First-principles data

| Compound | Symmetry | System | Theory | E_vac − E_VBM [eV] |
|---|---|---|---|---|
| InGaN2(100) surface | Pmc21 | outermost layer GaN, subsurface InN, from the bulk band edges | DFT-r2SCAN | 6.11 |